Simulation summary

Task: estimate the PBE result for a (010) slab of Mg₅Cd [C2/m] (thickness t = 14.3 Å).
Answer: WF 3.4 eV

Q: What does PBEsol give for the (11-20) surface of ZrTe [P-6m2] (11.4 Å film)?
A: The WF is 3.7 eV.

Q: What does PBE give for a (010) slab of VPtNi [Imm2] (thickness t = 5.5 Å)?
A: The WF is 4.5 eV.

Q: What does LDA give for a (100) slab of BaSrBi [I4/mmm] (thickness t = 10.2 Å)?
A: The WF is 1.3 eV.

Q: What does r2SCAN give for a (001) slab of PdSi [P4/nmm] (thickness t = 5.0 Å)?
A: The WF is 4.4 eV.

Task: estimate the rev-vdW-DF2 result for a (110) slab of W [Im3̄m] (thickness t = 13.4 Å).
Answer: WF 5.1 eV
In experiments on the (110) surface of W (Im-3m), the work function is 5.25 eV ((110) face, clean surface).

Q: What does PBE give for a (101̄0) slab of hcp Cd (thickness t = 15.2 Å)?
A: The WF is 4.0 eV.
In the lab, Cd (P63/mmc) shows a work function of 4 eV (photoelectric).

Task: estimate the PBEsol result for a (110) slab of MnPd₂Li [Fm3̄m] (thickness t = 6.4 Å).
Answer: WF 4.3 eV

Q: What does PBEsol give for the (001) surface of Pt3Au [C2/c] (9.1 Å film)?
A: The WF is 5.7 eV.

Task: estimate the PBEsol result for a (010) slab of CoNiSi₂ [Pmn2₁] (thickness t = 5.2 Å).
Answer: WF 5.0 eV

Q: What does PBEsol give for the (110) surface of MnFeNi [I4mm] (3.4 Å film)?
A: The WF is 4.5 eV.

Task: estimate the PBE result for a neutral Bi vacancy (next to 3 Se and 3 Te) in a sheet of GeBi2Se2Te2 (28-atom cell) (remark: doubtful).
Answer: WF 5.3 eV

Q: What does r2SCAN give for a (100) slab of Ti₄CN [I4̄m2] (thickness t = 4.2 Å)?
A: The WF is 3.5 eV.

Q: What does PBE+D3(BJ) give for a (001)-oriented slab of AlCu (~13 Å thick, indexed on the ordered crystal's axes, outermost Cu replaced by Au)?
A: The WF is 4.4 eV.

Q: What does r2SCAN give for a (11-20) film of WC (about 9 Å thick, with As for the outermost C)?
A: The WF is 5.0 eV.

Task: estimate the PBE result for a freestanding sheet of HfSn₂Te₄SSe (remark: doubtful).
Answer: WF 5.0 eV